DFT results

Compound  System  Functional  Remark  Calculated smallest valence-to-conduction band gap at the same k-point [eV]
GeS  freestanding sheet  DFT (LDA)  doubtful: it relaxed to a cell whose proportions differ from the given one's by over 8%  1.258